| Crystal | Symmetry | Theory | Remark | Result |
|---|---|---|---|---|
| thallium selenide Tl₂Se₃ | C2/c | r2SCAN + spin-orbit coupling | The undoped crystal's own electrons and holes change the coefficient by 10 μV/K or more up to 10¹⁸ per cm³ at 600 K and up to 10¹⁹ at 900 K, and the second set's often at heavier doping and lower temperature too. Those values, of which some even have their sign reversed, hang on the gap, and on giving electrons and holes the same relaxation time. r2SCAN usually makes a gap too narrow. HSE06 gives these bands a gap of 0.97 eV | σ/τ (undoped, best-conducting axis, 600 K) 0.011 ×10¹⁸ per Ω m s; σ/τ (undoped, best-conducting axis, 900 K) 0.24 ×10¹⁸ per Ω m s; undoped σ/τ along the second-best conducting axis at 600 K 0.0074 ×10¹⁸ per Ω m s; undoped σ/τ along the second-best conducting axis at 900 K 0.17 ×10¹⁸ per Ω m s; relaxation-time-normalized conductivity at 600 K (undoped, third-highest principal value) 0.0052 ×10¹⁸ per Ω m s; relaxation-time-normalized conductivity at 900 K (undoped, third-highest principal value) 0.11 ×10¹⁸ per Ω m s |
| silver bismuth scandium selenide Ag₂BiScSe₄ | P2/m | r2SCAN + spin-orbit coupling | The undoped crystal's own electrons and holes change the coefficient by 10 μV/K or more up to 10¹⁸ per cm³ at 600 K and up to 10¹⁹ at 900 K, and the second set's often at heavier doping and lower temperature too. Those values hang on the gap, and on giving electrons and holes the same relaxation time. r2SCAN usually makes a gap too narrow. HSE06 gives these bands a gap of 0.70 eV | σ/τ (undoped, best-conducting axis, 300 K) 0.00018 ×10¹⁸ per Ω m s; σ/τ (undoped, best-conducting axis, 600 K) 0.073 ×10¹⁸ per Ω m s; σ/τ (undoped, best-conducting axis, 900 K) 0.74 ×10¹⁸ per Ω m s; undoped σ/τ along the second-best conducting axis at 300 K 8.6e-05 ×10¹⁸ per Ω m s; undoped σ/τ along the second-best conducting axis at 600 K 0.030 ×10¹⁸ per Ω m s; undoped σ/τ along the second-best conducting axis at 900 K 0.35 ×10¹⁸ per Ω m s |
| ordered Bi₂Te₀.₅S₂.₅ | C2/m | r2SCAN + spin-orbit coupling | The undoped crystal's own electrons and holes change the coefficient by 10 μV/K or more up to 10¹⁸ per cm³ at 300 K, up to 10²⁰ at 600 K and up to 10²⁰ at 900 K, and the second set's often at heavier doping and lower temperature too. Those values, of which some even have their sign reversed, hang on the gap, and on giving electrons and holes the same relaxation time. r2SCAN usually makes a gap too narrow. HSE06 gives these bands a gap of 0.33 eV | intrinsic σ/τ at 300 K 0.083 ×10¹⁸ per Ω m s; intrinsic σ/τ at 600 K 1.8 ×10¹⁸ per Ω m s; intrinsic σ/τ at 900 K 6.0 ×10¹⁸ per Ω m s |
| strontium calcium tin sulfide Sr₃Ca₃SnS₈ | R3̄m | r2SCAN + spin-orbit coupling | - | a-axis electrical conductivity per relaxation time σ/τ of the undoped material at 900 K 0.00078 ×10¹⁸ per Ω m s; intrinsic electrical conductivity in the c direction divided by the relaxation time at 900 K 0.00071 ×10¹⁸ per Ω m s |
| Cu₂CdSiTe₂S₂ | C2 | HSE06 + spin-orbit coupling | - | σ/τ (undoped, best-conducting axis, 900 K) 0.00029 ×10¹⁸ per Ω m s; undoped σ/τ along the second-best conducting axis at 900 K 0.00029 ×10¹⁸ per Ω m s; relaxation-time-normalized conductivity at 900 K (undoped, third-highest principal value) 0.00021 ×10¹⁸ per Ω m s |
| SbSe | Imm2 | HSE06 + spin-orbit coupling | - | a-axis electrical conductivity per relaxation time σ/τ of the undoped material at 300 K 1.3 ×10¹⁸ per Ω m s; a-axis electrical conductivity per relaxation time σ/τ of the undoped material at 600 K 7.3 ×10¹⁸ per Ω m s; a-axis electrical conductivity per relaxation time σ/τ of the undoped material at 900 K 19 ×10¹⁸ per Ω m s; ratio of b-axis electrical conductivity to relaxation time at 300 K without doping 0.29 ×10¹⁸ per Ω m s; ratio of b-axis electrical conductivity to relaxation time at 600 K without doping 0.83 ×10¹⁸ per Ω m s; ratio of b-axis electrical conductivity to relaxation time at 900 K without doping 1.7 ×10¹⁸ per Ω m s |
| Ag3BiCd2O6 | C2/m | r2SCAN + spin-orbit coupling | The undoped crystal's own electrons and holes change the coefficient by 10 μV/K or more up to 10²¹ per cm³ at 300 K, up to 10²¹ at 600 K and up to 10²¹ at 900 K, and the second set's often at heavier doping and lower temperature too. Those values, of which some even have their sign reversed, hang on the overlap, and on giving electrons and holes the same relaxation time. r2SCAN can close a real gap. HSE06 gives these bands a gap of 0.76 eV | σ/τ (undoped, best-conducting axis, 300 K) 5.2 ×10¹⁸ per Ω m s; σ/τ (undoped, best-conducting axis, 600 K) 9.8 ×10¹⁸ per Ω m s; σ/τ (undoped, best-conducting axis, 900 K) 15 ×10¹⁸ per Ω m s; undoped σ/τ along the second-best conducting axis at 300 K 4.3 ×10¹⁸ per Ω m s; undoped σ/τ along the second-best conducting axis at 600 K 8.1 ×10¹⁸ per Ω m s; undoped σ/τ along the second-best conducting axis at 900 K 12 ×10¹⁸ per Ω m s |
| AgIn₃As₂S₂ | P4̄m2 | r2SCAN + spin-orbit coupling | The undoped crystal's own electrons and holes change the coefficient by 10 μV/K or more up to 10¹⁸ per cm³ at 300 K, up to 10¹⁹ at 600 K and up to 10²⁰ at 900 K, and the second set's often at heavier doping and lower temperature too. Those values, of which some even have their sign reversed, hang on the gap, and on giving electrons and holes the same relaxation time. r2SCAN usually makes a gap too narrow. HSE06 gives these bands a gap of 0.66 eV | a-axis electrical conductivity per relaxation time σ/τ of the undoped material at 300 K 0.031 ×10¹⁸ per Ω m s; a-axis electrical conductivity per relaxation time σ/τ of the undoped material at 600 K 0.52 ×10¹⁸ per Ω m s; a-axis electrical conductivity per relaxation time σ/τ of the undoped material at 900 K 1.6 ×10¹⁸ per Ω m s; intrinsic electrical conductivity in the c direction divided by the relaxation time at 300 K 0.021 ×10¹⁸ per Ω m s; intrinsic electrical conductivity in the c direction divided by the relaxation time at 600 K 0.37 ×10¹⁸ per Ω m s; intrinsic electrical conductivity in the c direction divided by the relaxation time at 900 K 1.1 ×10¹⁸ per Ω m s |
| lanthanum selenide LaSe₂ | P2₁/c | r2SCAN + spin-orbit coupling | The undoped crystal's own electrons and holes change the coefficient by 10 μV/K or more up to 10¹⁸ per cm³ at 600 K and up to 10¹⁹ at 900 K, and the second set's often at heavier doping and lower temperature too. Those values hang on the gap, and on giving electrons and holes the same relaxation time. r2SCAN usually makes a gap too narrow. HSE06 gives these bands a gap of 0.66 eV | σ/τ (undoped, best-conducting axis, 300 K) 0.00069 ×10¹⁸ per Ω m s; σ/τ (undoped, best-conducting axis, 600 K) 0.17 ×10¹⁸ per Ω m s; σ/τ (undoped, best-conducting axis, 900 K) 1.3 ×10¹⁸ per Ω m s; undoped σ/τ along the second-best conducting axis at 300 K 0.00045 ×10¹⁸ per Ω m s; undoped σ/τ along the second-best conducting axis at 600 K 0.11 ×10¹⁸ per Ω m s; undoped σ/τ along the second-best conducting axis at 900 K 0.83 ×10¹⁸ per Ω m s |
| K2NiF4-type Ba₂ZrS₄ | - | HSE06 + spin-orbit coupling | - | a-axis electrical conductivity per relaxation time σ/τ of the undoped material at 900 K 0.0055 ×10¹⁸ per Ω m s; intrinsic electrical conductivity in the c direction divided by the relaxation time at 900 K 0.00099 ×10¹⁸ per Ω m s |
| barium magnesium arsenide Ba₂MgAs₂ | Cmc2₁ | r2SCAN + spin-orbit coupling | The undoped crystal's own electrons and holes change the coefficient by 10 μV/K or more up to 10¹⁸ per cm³ at 900 K, and the second set's often at heavier doping and lower temperature too. Those values hang on the gap, and on giving electrons and holes the same relaxation time. r2SCAN usually makes a gap too narrow. HSE06 gives these bands a gap of 1.40 eV | intrinsic σ/τ at 600 K 5e-05 ×10¹⁸ per Ω m s; intrinsic σ/τ at 900 K 0.0041 ×10¹⁸ per Ω m s |
| SrCaZnSbP | Cmc2₁ | HSE06 + spin-orbit coupling | - | a-axis electrical conductivity per relaxation time σ/τ of the undoped material at 300 K 2.6e-05 ×10¹⁸ per Ω m s; a-axis electrical conductivity per relaxation time σ/τ of the undoped material at 600 K 0.025 ×10¹⁸ per Ω m s; a-axis electrical conductivity per relaxation time σ/τ of the undoped material at 900 K 0.30 ×10¹⁸ per Ω m s; ratio of b-axis electrical conductivity to relaxation time at 300 K without doping 5.5e-06 ×10¹⁸ per Ω m s; ratio of b-axis electrical conductivity to relaxation time at 600 K without doping 0.0048 ×10¹⁸ per Ω m s; ratio of b-axis electrical conductivity to relaxation time at 900 K without doping 0.055 ×10¹⁸ per Ω m s |